Simulation summary

| Compound | Space group | Functional | Mean surface energy γ of the equilibrium morphology (slabs relaxed by ML force field, not by DFT) [J m⁻²] | Wulff area fraction of the main facet family from slabs relaxed with a machine-learning potential but not with DFT [%] | Wulff shape flatness (MLIP-relaxed slabs, no DFT relaxation) | Wulff shape elongation (MLIP-relaxed slabs, no DFT relaxation) | Wulff particle sphericity Ψ (surface slabs relaxed by a machine-learning force field, not DFT) |
|---|---|---|---|---|---|---|---|
| Cu7S | P4/nmm | a learned potential, on slabs that it relaxed and DFT didn't | 0.56 | 67 | 4.32 | 1 | 0.66 |
| BaGa<sub>2</sub>Si<sub>4</sub>Te<sub>12</sub> | I422 | a learned potential, on slabs that it relaxed and DFT didn't | 0.29 | 47 | 1 | 2.42 | 0.84 |
| Co<sub>9</sub>S<sub>4</sub> | I4/m | a learned potential, on slabs that it relaxed and DFT didn't | 1.00 | 57 | 1 | 1.69 | 0.89 |
| F<sub>8</sub>Mo<sub>9</sub>O<sub>23</sub> | P1 | a learned potential, on slabs that it relaxed and DFT didn't | 0.19 | 75 | 4.35 | 1.9 | 0.55 |